Computed values

| formula | space group | case | theory | remark | result |
|---|---|---|---|---|---|
| AlGa<sub>5</sub>InAs<sub>7</sub> | R3m | - | r2SCAN+SOC | - | computed smallest direct gap 0.529 eV |
| Ga<sub>4</sub>Re<sub>3</sub>MnSi<sub>4</sub> | I4mm | +3% uniaxial deformation along [110] | r2SCAN | - | mean transverse strain -0.695 % |
| Cs<sub>2</sub>B<sub>2</sub>ZrO<sub>6</sub> | R-3m | - | LDA | doubtful: it includes the strain energy of another functional's geometry | energy of formation -2.89 eV per atom |
| BiGaMg<sub>2</sub>O<sub>6</sub> | R3 | - | QSGW | - | computed smallest direct gap 4.001 eV |
| TiWSi<sub>4</sub> | P4/nmm | - | PET-OMat-S (machine-learned potential) | - | bulk modulus 165 GPa |
| antifluorite Rb<sub>2</sub>O | Fm-3m | - | PBEsol | without LO-TO splitting | top optical phonon 176 cm⁻¹ |
| Zr8LiPdAg2 | I4/mmm | +4.5% shear strain between [100] and [001] | HSE06 | - | computed band gap 0.00 eV |
| Ag<sub>2</sub>Y<sub>2</sub>Se<sub>3</sub>S | Cm | - | HSE06 | - | highest zone-centre vibration of the computed cell 270.1 cm⁻¹; energy of mixing from YAgS2 and YAgSe2 in the C2/m structure 3.801 meV/atom |
| Ga<sub>2</sub>InAlAs<sub>3</sub>Sb | Amm2 | +4.5% biaxial (001) strain at constant perpendicular cell length | r2SCAN | without LO-TO splitting | top optical phonon 287 cm⁻¹ |
| Ca3Ta2O8 | C2/m | - | r2SCAN+D3(BJ)-ATM | - | volume 14.4 Å³ per atom |
| Ti<sub>2</sub>Nb<sub>2</sub>CN<sub>2</sub> | Imm2 | - | SG4 | - | volume 11.4 Å³ per atom |
| TaAgTlKSe<sub>4</sub> | I222 | lattice parameters set to KTlInTaSe<sub>4</sub> values | r2SCAN | - | mean distance to the nearest neighbour 2.734 Å; mean distance from the Ag site to its 4 nearest neighbours 3.074 Å |
| V<sub>3</sub>Ti<sub>2</sub> | Fmmm | - | MACE-MPA-0 (machine-learned potential) | - | lowest optical phonon at the zone centre (negative if imaginary) -49.85 cm⁻¹ |
| GaYCO | R-3m | ε = -4.5% along [1-100], all other strain components zero | PBEsol | - | lowest optical phonon at the zone centre (negative if imaginary) 85.13 cm⁻¹; mean electronic relative permittivity 8.283; long-wavelength refractive index (mean over directions) 2.878 |
| SrSiO<sub>3</sub> | Pm-3m | -0.8% uniaxial deformation along [110] | HSE06 | - | computed smallest direct gap 5.380 eV |
| In<sub>4</sub>SiGeS<sub>2</sub>Te<sub>4</sub> | Amm2 | P = 1.5 GPa | HSE06 | - | density of states within about 0.4 eV of the Fermi level 0.338 states/eV per atom |
| Li<sub>2</sub>AgPS<sub>4</sub> | I-42m | applied [100]–[001] shear of +4.5% | HSE06 | - | lowest optical phonon at the zone centre (negative if imaginary) 54.18 cm⁻¹ |
| HfCd<sub>3</sub>Mg<sub>3</sub>O<sub>8</sub> | C2/m | - | r2SCAN | - | highest zone-centre vibration of the computed cell 632.7 cm⁻¹; energy of mixing from Mg6HfO8 and Cd6HfO8 in the Fm-3m structure 71.12 meV/atom |
| TiAg<sub>2</sub>Cs<sub>2</sub>Te<sub>4</sub> | C222 | - | DD-RSH-CAM | - | computed band gap 2.11 eV |
| Pt<sub>3</sub>W | P4/mmm | - | optB88-vdW | - | energy of formation -0.25 eV per atom |
| hexagonal Ge<sub>2</sub>Bi<sub>2</sub>Te<sub>5</sub> | - | - | LDA | - | volume 29.8 Å³ per atom |
| Mo2Ru4AgAl | R-3m | -2.4% uniaxial deformation along [0001] | r2SCAN | - | lattice constant a 4.367 Å; lattice constant c 20.80 Å; density 10.60 g/cm³; mean distance to the nearest neighbour 2.540 Å; shortest distance from Mo to its first shell of neighbours 2.549 Å; longest distance from Mo to its first shell of neighbours 3.086 Å |
| Ga<sub>2</sub>SeS<sub>3</sub> | P1 | - | PET-OMAD-S (machine-learned potential) | - | volume 21.7 Å³ per atom |
| PbCd<sub>3</sub>STe<sub>3</sub> | P3m1 | - | PBEsol | without LO-TO splitting | top optical phonon 249 cm⁻¹ |
| CoBa2I6 | C2/m | - | PBEsol+SOC | - | net moment 0.33 μB per atom |
| Hf<sub>2</sub>MgC | R3m | - | r2SCAN | - | resistivity times mean free path, ρλ (in the basal plane) 12.48 10⁻¹⁶ Ω m²; resistivity times mean free path, ρλ (along c) 29.76 10⁻¹⁶ Ω m² |
| Co1 Na2 O2 | R-3m | - | PBEsol | - | net moment 0.69 μB per atom |
| Zn<sub>4</sub>Cd<sub>2</sub>S<sub>3</sub>Se<sub>3</sub> | P3m1 | +1% biaxial (10-10) strain at constant perpendicular cell length | PBEsol | - | energy relative to the unstrained cell 2.068 meV/atom; mean in-plane stress, positive in tension 1.444 GPa |
| Bi<sub>2</sub>Sn<sub>2</sub>S<sub>5</sub> | Cm | - | r2SCAN | - | volume 27.2 Å³ per atom |
| VHfSi<sub>2</sub>O<sub>7</sub> | C2 | - | HISS | - | lowest optical phonon at the zone centre (negative if imaginary) 148.4 cm⁻¹ |
| Sn<sub>2</sub>TiS<sub>3</sub>Se<sub>3</sub> | P3m1 | - | PET-OMAD-S+D3(BJ) (machine-learned potential) | - | elastic constant C44 17.02 GPa; Poisson's ratio (Hill average) 0.255 |
| NbCr3 | Immm | - | r2SCAN | - | computed band gap 0.00 eV |